Simulation summary

reduced-density amorphous InGaZnO4 (ρ = 5.53 g cm⁻³), Zn atom (neighbours O at 1.97, 1.99 and 2.02 Å; H at 1.63 Å; nearest metal Zn at 2.77 Å; 1.63 Å from the defect) at interstitial H (charge -1; as H on metal; nearest metals Zn at 1.6 Å, Zn at 1.7 Å, In at 2.3 Å, Ga at 3.3 Å and Zn at 3.5 Å) by r2SCAN meta-GGA (remark: not checked against measurements; a learned potential made the glass; usually not the lowest form at this charge; without the cell's charged background, about 0.2 eV higher per unit of positive charge; with the core hole its sign may differ) -> initial-state Zn 1s core-level binding energy shift relative to the Zn average in the defect-free film 0.38 eV, initial-state ΔBE(Zn 1s) vs. the same atom without the defect -0.72 eV